Simulation summary

scalar-relativistic LDA gives a neutral Br atom interacting with a neutral Mo atom in vacuum (ΔE = E<sub>pair</sub> − ΣE_atom, lowest electronic state identified) (remark: not checked against measurements) an interaction energy at a separation of 0.7 Å of 696.4 eV, an interaction energy at a separation of 0.8 Å of 432.8 eV, an interaction energy at a separation of 0.9 Å of 276.7 eV, an interaction energy at a separation of 1 Å of 178.0 eV, an interaction energy at a separation of 1.1 Å of 114.5 eV and an interaction energy at a separation of 1.2 Å of 73.73 eV.
scalar-relativistic CCSD(T) predicts that a neutral Y atom interacting with a neutral Ba atom in vacuum (ΔE = E<sub>pair</sub> − ΣE_atom, lowest electronic state identified) (remark: not checked against measurements) has an interaction energy at a separation of 1.4 Å of 66.33 eV, an interaction energy at a separation of 1.5 Å of 46.59 eV, an interaction energy at a separation of 1.6 Å of 32.89 eV, an interaction energy at a separation of 1.8 Å of 16.25 eV, an interaction energy at a separation of 2 Å of 7.987 eV and an interaction energy at a separation of 2.6 Å of 0.922 eV.
scalar-relativistic LDA predicts that an isolated pair of neutral K and Lu atoms (lowest electronic state found, relative to the separate atoms) (remark: not checked against measurements) has an interaction energy at a separation of 1.3 Å of 41.35 eV, an interaction energy at a separation of 1.4 Å of 28.71 eV, an interaction energy at a separation of 1.5 Å of 20.00 eV, an interaction energy at a separation of 1.6 Å of 13.97 eV, an interaction energy at a separation of 1.8 Å of 6.897 eV and an interaction energy at a separation of 2 Å of 3.472 eV.
scalar-relativistic Hartree-Fock predicts that an isolated pair of neutral Co and I atoms (lowest electronic state found, relative to the separate atoms) (remark: not checked against measurements) has an interaction energy at a separation of 0.3 Å of 8848.0 eV, an interaction energy at a separation of 0.35 Å of 5970.6 eV, an interaction energy at a separation of 0.4 Å of 4185.5 eV, an interaction energy at a separation of 0.45 Å of 2999.5 eV, an interaction energy at a separation of 0.5 Å of 2141.7 eV and an interaction energy at a separation of 0.6 Å of 1151.9 eV.
scalar-relativistic MP2 predicts that a neutral Cr atom interacting with a neutral Co atom in vacuum (ΔE = E<sub>pair</sub> − ΣE_atom, lowest electronic state identified) (remark: not checked against measurements; less sure, as one determinant describes the pair poorly) has an interaction energy at a separation of 1.8 Å of -0.136 eV and an interaction energy at a separation of 2 Å of -0.156 eV.
scalar-relativistic CCSD(T) predicts that a neutral Sn atom interacting with a neutral Ir atom in vacuum (ΔE = E<sub>pair</sub> − ΣE_atom, lowest electronic state identified) (remark: not checked against measurements) has an interaction energy at a separation of 0.9 Å of 481.5 eV and an interaction energy at a separation of 1 Å of 305.2 eV.
scalar-relativistic ωB97M-V predicts that an isolated pair of neutral Ar and Sc atoms (lowest electronic state found, relative to the separate atoms) (remark: not checked against measurements) has an interaction energy at a separation of 1.8 Å of 5.205 eV, an interaction energy at a separation of 2 Å of 2.539 eV, an interaction energy at a separation of 2.2 Å of 1.296 eV, an interaction energy at a separation of 2.4 Å of 0.723 eV, an interaction energy at a separation of 2.6 Å of 0.450 eV and an interaction energy at a separation of 2.8 Å of 0.298 eV.
scalar-relativistic CCSD(T) gives a neutral He atom interacting with a neutral Fe atom in vacuum (ΔE = E<sub>pair</sub> − ΣE_atom, lowest electronic state identified) (remark: not checked against measurements) an interaction energy at a separation of 1.2 Å of 4.556 eV, an interaction energy at a separation of 1.3 Å of 3.359 eV, an interaction energy at a separation of 1.4 Å of 2.538 eV, an interaction energy at a separation of 1.5 Å of 1.924 eV, an interaction energy at a separation of 1.6 Å of 1.517 eV and an interaction energy at a separation of 1.8 Å of 1.008 eV.
scalar-relativistic LDA gives a neutral C atom interacting with a neutral Nb atom in vacuum (ΔE = E<sub>pair</sub> − ΣE_atom, lowest electronic state identified) (remark: not checked against measurements) an interaction energy at a separation of 0.4 Å of 986.2 eV, an interaction energy at a separation of 0.45 Å of 712.1 eV, an interaction energy at a separation of 0.5 Å of 527.2 eV, an interaction energy at a separation of 0.6 Å of 303.7 eV, an interaction energy at a separation of 0.7 Å of 177.2 eV and an interaction energy at a separation of 0.8 Å of 101.9 eV.
scalar-relativistic CCSD(T) gives a free pair of neutral chlorine atoms (ΔE = E<sub>pair</sub> − ΣE_atom, lowest electronic state identified) (remark: not checked against measurements) an interaction energy at a separation of 1.4 Å of 8.263 eV, an interaction energy at a separation of 1.5 Å of 3.562 eV, an interaction energy at a separation of 1.6 Å of 0.703 eV, an interaction energy at a separation of 1.8 Å of -1.887 eV and an interaction energy at a separation of 2 Å of -2.423 eV.
scalar-relativistic MP2 predicts that an isolated pair of neutral N and Fe atoms (lowest electronic state found, relative to the separate atoms) (remark: not checked against measurements) has an interaction energy at a separation of 0.4 Å of 746.4 eV, an interaction energy at a separation of 0.45 Å of 537.8 eV, an interaction energy at a separation of 0.5 Å of 385.6 eV, an interaction energy at a separation of 0.6 Å of 193.8 eV, an interaction energy at a separation of 0.7 Å of 99.20 eV and an interaction energy at a separation of 0.8 Å of 51.71 eV.
scalar-relativistic r²SCAN gives a neutral I atom interacting with a neutral Xe atom in vacuum (ΔE = E<sub>pair</sub> − ΣE_atom, lowest electronic state identified) (remark: not checked against measurements) an interaction energy at a separation of 0.8 Å of 814.7 eV, an interaction energy at a separation of 0.9 Å of 527.2 eV, an interaction energy at a separation of 1 Å of 346.7 eV, an interaction energy at a separation of 1.1 Å of 234.8 eV, an interaction energy at a separation of 1.2 Å of 163.4 eV and an interaction energy at a separation of 1.3 Å of 116.0 eV.
scalar-relativistic Hartree-Fock gives an isolated pair of neutral Mg and Sc atoms (lowest electronic state found, relative to the separate atoms) (remark: not checked against measurements) an interaction energy at a separation of 2.8 Å of 0.763 eV.
scalar-relativistic Hartree-Fock gives an isolated pair of neutral Ar and Tl atoms (lowest electronic state found, relative to the separate atoms) (remark: not checked against measurements; lacks spin-orbit coupling, which matters here) an interaction energy at a separation of 2.8 Å of 0.496 eV, an interaction energy at a separation of 3 Å of 0.275 eV and an interaction energy at a separation of 3.25 Å of 0.130 eV.
scalar-relativistic CCSD(T) gives a neutral Nb atom interacting with a neutral Os atom in vacuum (ΔE = E<sub>pair</sub> − ΣE_atom, lowest electronic state identified) (remark: not checked against measurements) an interaction energy at a separation of 0.4 Å of 7174.8 eV, an interaction energy at a separation of 0.45 Å of 5017.5 eV, an interaction energy at a separation of 0.5 Å of 3536.7 eV, an interaction energy at a separation of 0.6 Å of 1883.0 eV, an interaction energy at a separation of 0.7 Å of 1079.7 eV and an interaction energy at a separation of 0.8 Å of 635.6 eV.
scalar-relativistic ωB97M-V predicts that a neutral Cu atom interacting with a neutral Lu atom in vacuum (ΔE = E<sub>pair</sub> − ΣE_atom, lowest electronic state identified) (remark: not checked against measurements) has an interaction energy at a separation of 0.8 Å of 398.2 eV, an interaction energy at a separation of 0.9 Å of 232.2 eV, an interaction energy at a separation of 1 Å of 140.1 eV, an interaction energy at a separation of 1.1 Å of 86.02 eV, an interaction energy at a separation of 1.2 Å of 53.20 eV and an interaction energy at a separation of 1.3 Å of 33.05 eV.
scalar-relativistic ωB97M-V predicts that a free pair of neutral scandium atoms (ΔE = E<sub>pair</sub> − ΣE_atom, lowest electronic state identified) (remark: not checked against measurements) has an interaction energy at a separation of 0.5 Å of 906.7 eV, an interaction energy at a separation of 0.6 Å of 536.5 eV, an interaction energy at a separation of 0.7 Å of 318.5 eV, an interaction energy at a separation of 0.8 Å of 189.4 eV, an interaction energy at a separation of 0.9 Å of 119.5 eV and an interaction energy at a separation of 1 Å of 79.53 eV.
scalar-relativistic MP2 gives a neutral Cr atom interacting with a neutral Se atom in vacuum (ΔE = E<sub>pair</sub> − ΣE_atom, lowest electronic state identified) (remark: not checked against measurements) an interaction energy at a separation of 0.4 Å of 2661.7 eV, an interaction energy at a separation of 0.45 Å of 1850.6 eV, an interaction energy at a separation of 0.5 Å of 1327.6 eV, an interaction energy at a separation of 0.6 Å of 745.1 eV, an interaction energy at a separation of 0.7 Å of 452.1 eV and an interaction energy at a separation of 0.8 Å of 280.2 eV.
scalar-relativistic ωB97M-V gives a neutral Mn atom interacting with a neutral Ga atom in vacuum (ΔE = E<sub>pair</sub> − ΣE_atom, lowest electronic state identified) (remark: not checked against measurements) an interaction energy at a separation of 0.25 Å of 8256.0 eV, an interaction energy at a separation of 0.3 Å of 5353.8 eV, an interaction energy at a separation of 0.35 Å of 3674.4 eV, an interaction energy at a separation of 0.4 Å of 2550.3 eV, an interaction energy at a separation of 0.45 Å of 1754.0 eV and an interaction energy at a separation of 0.5 Å of 1236.0 eV.
scalar-relativistic MP2 gives an isolated pair of neutral Sc and Sb atoms (lowest electronic state found, relative to the separate atoms) (remark: not checked against measurements) an interaction energy at a separation of 0.6 Å of 1041.4 eV, an interaction energy at a separation of 0.7 Å of 609.7 eV, an interaction energy at a separation of 0.8 Å of 381.0 eV, an interaction energy at a separation of 0.9 Å of 250.1 eV, an interaction energy at a separation of 1 Å of 168.9 eV and an interaction energy at a separation of 1.1 Å of 114.8 eV.
scalar-relativistic PBE0 predicts that an isolated pair of neutral Zr and Au atoms (lowest electronic state found, relative to the separate atoms) (remark: not checked against measurements) has an interaction energy at a separation of 0.35 Å of 10621.1 eV, an interaction energy at a separation of 0.4 Å of 7308.8 eV, an interaction energy at a separation of 0.45 Å of 5113.2 eV, an interaction energy at a separation of 0.5 Å of 3628.0 eV, an interaction energy at a separation of 0.6 Å of 1966.7 eV and an interaction energy at a separation of 0.7 Å of 1144.5 eV.
scalar-relativistic PBE0 gives a neutral As atom interacting with a neutral Os atom in vacuum (ΔE = E<sub>pair</sub> − ΣE_atom, lowest electronic state identified) (remark: not checked against measurements; lacks spin-orbit coupling, which matters here) an interaction energy at a separation of 1 Å of 192.3 eV, an interaction energy at a separation of 1.1 Å of 120.5 eV, an interaction energy at a separation of 1.2 Å of 75.03 eV, an interaction energy at a separation of 1.3 Å of 46.41 eV, an interaction energy at a separation of 1.4 Å of 27.85 eV and an interaction energy at a separation of 1.5 Å of 15.44 eV.
scalar-relativistic CCSD(T) gives a neutral W atom interacting with a neutral Tl atom in vacuum (ΔE = E<sub>pair</sub> − ΣE_atom, lowest electronic state identified) (remark: not checked against measurements) an interaction energy at a separation of 0.9 Å of 547.1 eV, an interaction energy at a separation of 1 Å of 339.3 eV and an interaction energy at a separation of 1.1 Å of 216.1 eV.
scalar-relativistic MP2 gives a neutral Ne atom interacting with a neutral Si atom in vacuum (ΔE = E<sub>pair</sub> − ΣE_atom, lowest electronic state identified) (remark: not checked against measurements) an interaction energy at a separation of 0.1 Å of 10475.7 eV, an interaction energy at a separation of 0.125 Å of 7359.0 eV, an interaction energy at a separation of 0.15 Å of 5443.2 eV, an interaction energy at a separation of 0.2 Å of 3256.6 eV, an interaction energy at a separation of 0.25 Å of 2068.7 eV and an interaction energy at a separation of 0.3 Å of 1369.0 eV.
scalar-relativistic LDA gives a neutral Be atom interacting with a neutral Rb atom in vacuum (ΔE = E<sub>pair</sub> − ΣE_atom, lowest electronic state identified) (remark: not checked against measurements) an interaction energy at a separation of 0.8 Å of 92.56 eV, an interaction energy at a separation of 0.9 Å of 62.55 eV, an interaction energy at a separation of 1 Å of 42.37 eV, an interaction energy at a separation of 1.1 Å of 28.82 eV, an interaction energy at a separation of 1.2 Å of 19.82 eV and an interaction energy at a separation of 1.3 Å of 13.90 eV.
scalar-relativistic r²SCAN predicts that a neutral Na atom interacting with a neutral Al atom in vacuum (ΔE = E<sub>pair</sub> − ΣE_atom, lowest electronic state identified) (remark: not checked against measurements) has an interaction energy at a separation of 1.4 Å of 8.855 eV, an interaction energy at a separation of 1.5 Å of 6.637 eV, an interaction energy at a separation of 1.6 Å of 5.002 eV, an interaction energy at a separation of 1.8 Å of 2.793 eV, an interaction energy at a separation of 2 Å of 1.446 eV and an interaction energy at a separation of 2.2 Å of 0.397 eV.
scalar-relativistic MP2 gives a neutral Li atom interacting with a neutral Cd atom in vacuum (ΔE = E<sub>pair</sub> − ΣE_atom, lowest electronic state identified) (remark: not checked against measurements) an interaction energy at a separation of 0.8 Å of 76.57 eV, an interaction energy at a separation of 0.9 Å of 49.19 eV, an interaction energy at a separation of 1 Å of 32.19 eV, an interaction energy at a separation of 1.1 Å of 21.65 eV, an interaction energy at a separation of 1.2 Å of 14.99 eV and an interaction energy at a separation of 1.3 Å of 10.64 eV.
scalar-relativistic CCSD(T) predicts that a neutral F atom interacting with a neutral Br atom in vacuum (ΔE = E<sub>pair</sub> − ΣE_atom, lowest electronic state identified) (remark: not checked against measurements) has an interaction energy at a separation of 1 Å of 40.70 eV, an interaction energy at a separation of 1.1 Å of 21.80 eV, an interaction energy at a separation of 1.2 Å of 10.82 eV, an interaction energy at a separation of 1.3 Å of 4.456 eV, an interaction energy at a separation of 1.4 Å of 0.821 eV and an interaction energy at a separation of 1.5 Å of -1.178 eV.
scalar-relativistic Hartree-Fock predicts that a neutral K atom interacting with a neutral Xe atom in vacuum (ΔE = E<sub>pair</sub> − ΣE_atom, lowest electronic state identified) (remark: not checked against measurements) has an interaction energy at a separation of 3.25 Å of 0.342 eV, an interaction energy at a separation of 3.5 Å of 0.214 eV and an interaction energy at a separation of 3.75 Å of 0.146 eV.
scalar-relativistic LDA predicts that an isolated pair of neutral N and Mo atoms (lowest electronic state found, relative to the separate atoms) (remark: not checked against measurements) has an interaction energy at a separation of 0.45 Å of 817.9 eV, an interaction energy at a separation of 0.5 Å of 606.3 eV, an interaction energy at a separation of 0.6 Å of 344.5 eV, an interaction energy at a separation of 0.7 Å of 195.4 eV, an interaction energy at a separation of 0.8 Å of 107.6 eV and an interaction energy at a separation of 0.9 Å of 57.66 eV.
scalar-relativistic CCSD(T) gives a neutral Co atom interacting with a neutral Ge atom in vacuum (ΔE = E<sub>pair</sub> − ΣE_atom, lowest electronic state identified) (remark: not checked against measurements; less sure, as one determinant describes the pair poorly) an interaction energy at a separation of 1 Å of 96.65 eV, an interaction energy at a separation of 1.8 Å of -0.442 eV and an interaction energy at a separation of 2 Å of -1.684 eV.
scalar-relativistic Hartree-Fock predicts that a neutral Ru atom interacting with a neutral Pd atom in vacuum (ΔE = E<sub>pair</sub> − ΣE_atom, lowest electronic state identified) (remark: not checked against measurements) has an interaction energy at a separation of 1.4 Å of 33.05 eV, an interaction energy at a separation of 1.5 Å of 21.90 eV, an interaction energy at a separation of 1.6 Å of 14.73 eV, an interaction energy at a separation of 1.8 Å of 5.974 eV, an interaction energy at a separation of 2 Å of 2.188 eV and an interaction energy at a separation of 2.2 Å of 0.687 eV.